* Sc6RuBi2 (space group P-62m): r²SCAN modulus of the bismuth nuclear quadrupole coupling e²Qq/h 15.6 MHz, highest nuclear quadrupole resonance frequency of bismuth 2.58 MHz
* Bi3Na3S8U (space group R-3m): r²SCAN+rVV10 modulus of the bismuth nuclear quadrupole coupling e²Qq/h 60.8 MHz, highest nuclear quadrupole resonance frequency of bismuth 9.81 MHz
* AlSiSr (space group I41md): r²SCAN modulus of the aluminum nuclear quadrupole coupling e²Qq/h 2.49 MHz, highest nuclear quadrupole resonance frequency of aluminum 0.667 MHz, principal component of the electric field gradient at the silicon site -1.99 ×10²¹ V/m², electric field gradient asymmetry η at the silicon nucleus 0.84
* InLaTe2 (space group R-3m): r²SCAN+rVV10 modulus of the indium nuclear quadrupole coupling e²Qq/h 8.62 MHz, highest nuclear quadrupole resonance frequency of indium 1.44 MHz, principal component of the electric field gradient at the tellurium site 4.01 ×10²¹ V/m², electric field gradient asymmetry η at the tellurium nucleus 0.00
* AlGa2LaPd4 (space group R-3m): r²SCAN modulus of the gallium nuclear quadrupole coupling e²Qq/h 20.2 MHz, highest nuclear quadrupole resonance frequency of gallium 10.1 MHz, principal component of the electric field gradient at the aluminum site 0.27 ×10²¹ V/m², electric field gradient asymmetry η at the aluminum nucleus 0.00, modulus of the aluminum nuclear quadrupole coupling e²Qq/h 0.953 MHz, highest nuclear quadrupole resonance frequency of aluminum 0.286 MHz
* CuLiS3Zr (space group P21/m): r²SCAN modulus of the copper nuclear quadrupole coupling e²Qq/h 9.31 MHz, highest nuclear quadrupole resonance frequency of copper 5.35 MHz, principal component of the electric field gradient at the zirconium site -7.52 ×10²¹ V/m², electric field gradient asymmetry η at the zirconium nucleus 0.98, modulus of the zirconium nuclear quadrupole coupling e²Qq/h 32.0 MHz, highest nuclear quadrupole resonance frequency of zirconium 8.49 MHz
* Cs2MgTiS4 (space group Fddd): r²SCAN+rVV10 modulus of the magnesium nuclear quadrupole coupling e²Qq/h 6.57 MHz, highest nuclear quadrupole resonance frequency of magnesium 1.95 MHz, principal component of the electric field gradient at the titanium site -1.28 ×10²¹ V/m², electric field gradient asymmetry η at the titanium nucleus 0.72, modulus of the titanium nuclear quadrupole coupling e²Qq/h 7.66 MHz, highest nuclear quadrupole resonance frequency of titanium 1.55 MHz
* Au8In2Mn (space group Immm): r²SCAN modulus of the indium nuclear quadrupole coupling e²Qq/h 118 MHz, highest nuclear quadrupole resonance frequency of indium 19.6 MHz
* La2O10Ti3Zn (space group I-4m2): r²SCAN modulus of the zinc nuclear quadrupole coupling e²Qq/h 26.4 MHz, highest nuclear quadrupole resonance frequency of zinc 7.91 MHz
* Au3Ba2In4Pd (space group P-4m2): r²SCAN modulus of the palladium nuclear quadrupole coupling e²Qq/h 111 MHz, highest nuclear quadrupole resonance frequency of palladium 33.2 MHz
* AsCaFO4Zn (space group C2/c): r²SCAN modulus of the zinc nuclear quadrupole coupling e²Qq/h 7.58 MHz, highest nuclear quadrupole resonance frequency of zinc 2.06 MHz, principal component of the electric field gradient at the arsenic site 1.55 ×10²¹ V/m², electric field gradient asymmetry η at the arsenic nucleus 0.54, modulus of the arsenic nuclear quadrupole coupling e²Qq/h 11.6 MHz, highest nuclear quadrupole resonance frequency of arsenic 6.10 MHz
* As2CaIn2 (space group R-3m): r²SCAN+rVV10 modulus of the indium nuclear quadrupole coupling e²Qq/h 195 MHz, highest nuclear quadrupole resonance frequency of indium 32.5 MHz, principal component of the electric field gradient at the arsenic site -5.51 ×10²¹ V/m², electric field gradient asymmetry η at the arsenic nucleus 0.00, modulus of the arsenic nuclear quadrupole coupling e²Qq/h 41.4 MHz, highest nuclear quadrupole resonance frequency of arsenic 20.7 MHz